V_O near the amorphous-Al2O3/ZnO(11-20) interface (at a depth of 4.2 Å in amorphous Al2O3 from interface 2, 3-fold coordinated by Al) was studied in TASK (remark: one site in one model; one charge is only metastable; not converged with the cell's size; a lower structure may be missing; the same calculation in HSE06 missed its lab check), where its transition level above valence band of ZnO (+2/+1) equals 4.40 eV and its transition level above valence band of ZnO (+2/0) equals 3.21 eV.